DFT results

Tl3Sb4O12 (R-3)
functional: DFT (r2SCAN)
theoretical density: 6.94 g/cc
cohesive energy: 4.02 eV atom⁻¹
Fermi-level density of states: 0.195 per eV per atom

TaReS2I2 (Imm2)
functional: r2SCAN+rVV10
theoretical density: 8.07 g/cc
cohesive energy: 4.87 eV atom⁻¹

bismuth copper oxytelluride (BiCuOTe) (P4/nmm)
functional: DFT (r2SCAN)
theoretical density: 8.84 g/cc
energy relative to competing phases: 23 meV atom⁻¹
cohesive energy: 3.41 eV atom⁻¹

Na6Ru3O10 (P1)
functional: DFT (r2SCAN)
theoretical density: 4.38 g/cc
cohesive energy: 4.34 eV atom⁻¹

Sr3V2Re2O12 (P4/mmm)
functional: r2SCAN+U
theoretical density: 6.73 g/cc
energy relative to competing phases: 33 meV atom⁻¹
Fermi-level density of states: 0.24 per eV per atom

BaGaSiH (P63/mmc)
functional: DFT (r2SCAN)
theoretical density: 4.71 g/cc
energy relative to competing phases: 15 meV atom⁻¹
cohesive energy: 3.48 eV atom⁻¹

Ba2LaNbO6 (Fm-3m)
functional: DFT (r2SCAN)
theoretical density: 6.08 g/cc
cohesive energy: 6.42 eV atom⁻¹

NaCo3O6·2H2O (C2/m)
functional: r2SCAN+U
theoretical density: 3.88 g/cc
energy relative to competing phases: 95 meV atom⁻¹

Na3SbF6 (C2/m)
functional: DFT (r2SCAN)
theoretical density: 3.34 g/cc
energy relative to competing phases: 79 meV atom⁻¹
cohesive energy: 3.84 eV atom⁻¹

K3FeO4 (I-42m)
functional: r2SCAN+rVV10
theoretical density: 2.70 g/cc
cohesive energy: 3.95 eV atom⁻¹

V3CN (Pnnm)
functional: DFT (r2SCAN)
theoretical density: 6.01 g/cc
energy relative to competing phases: 57 meV atom⁻¹
cohesive energy: 6.15 eV atom⁻¹
Fermi-level density of states: 0.60 per eV per atom

LaCu2Zn3 (P6/mmm)
functional: DFT (r2SCAN)
theoretical density: 7.61 g/cc
energy relative to competing phases: -37 meV atom⁻¹
cohesive energy: 3.00 eV atom⁻¹
Fermi-level density of states: 0.47 per eV per atom

W2Te3Se (R3m)
functional: r2SCAN+rVV10
theoretical density: 9.30 g/cc
energy relative to competing phases: 37 meV atom⁻¹
cohesive energy: 4.70 eV atom⁻¹

BaAgAs (P63/mmc)
functional: r2SCAN+rVV10
theoretical density: 6.49 g/cc
energy relative to competing phases: -79 meV atom⁻¹
cohesive energy: 3.77 eV atom⁻¹

Li6Dy4S9 (R3m)
functional: DFT (r2SCAN)
theoretical density: 4.17 g/cc
energy relative to competing phases: 66 meV atom⁻¹

Si2H5Cl3 (Cm)
functional: r2SCAN+D4
theoretical density: 1.39 g/cc
energy relative to competing phases: 10 meV atom⁻¹

La3Ag3As4 (C2/m)
functional: DFT (r2SCAN)
theoretical density: 6.59 g/cc
energy relative to competing phases: 53 meV atom⁻¹
cohesive energy: 4.25 eV atom⁻¹
Fermi-level density of states: 0.05 per eV per atom

PaSiN3 (Pnma)
functional: DFT (r2SCAN)
theoretical density: 9.84 g/cc
energy relative to competing phases: 251 meV atom⁻¹
cohesive energy: 6.45 eV atom⁻¹

Na2CrMn3As3 (C2/c)
functional: DFT (r2SCAN)
theoretical density: 4.59 g/cc
cohesive energy: 3.19 eV atom⁻¹

Y2Mg3N4 (P3m1)
functional: DFT (r2SCAN)
theoretical density: 4.19 g/cc
energy relative to competing phases: 58 meV atom⁻¹
cohesive energy: 4.94 eV atom⁻¹

Rb4Cu5O10 (C2/m)
functional: DFT (r2SCAN)
theoretical density: 4.30 g/cc
energy relative to competing phases: 30 meV atom⁻¹
cohesive energy: 3.69 eV atom⁻¹
Fermi-level density of states: 0.44 per eV per atom

AcPd2Bi (Fm-3m)
functional: DFT (r2SCAN)
theoretical density: 11.28 g/cc
energy relative to competing phases: 148 meV atom⁻¹
cohesive energy: 4.19 eV atom⁻¹
Fermi-level density of states: 0.30 per eV per atom

Y4MgCu2Bi (I4/mcm)
functional: DFT (r2SCAN)
theoretical density: 6.02 g/cc
energy relative to competing phases: -31 meV atom⁻¹
cohesive energy: 4.00 eV atom⁻¹
Fermi-level density of states: 0.74 per eV per atom

ZnNiF4 (P21/c)
functional: DFT (r2SCAN)
theoretical density: 5.38 g/cc
energy relative to competing phases: 38 meV atom⁻¹
cohesive energy: 3.99 eV atom⁻¹